Simulation summary

At the AM05 level, Heusler MnIr2Al (Fm-3m, No. 225) (remark: without LO-TO splitting) shows a highest optical phonon frequency at Γ of 328 cm^-1.
At the PBEsol level, PdCu3 (I4/mmm, No. 139) (remark: without LO-TO splitting) shows a highest optical phonon frequency at Γ of 252 cm^-1.
At the r²SCAN level, Zn3MoO6 (R3, No. 146) (+2% equibiaxial strain in (0001), other strain components zero) (remark: without LO-TO splitting) shows a highest optical phonon frequency at Γ of 824 cm^-1.
According to PBEsol, CuAlTe2 (R3m) (remark: without LO-TO splitting) has a highest optical phonon frequency at Γ of 362 cm^-1.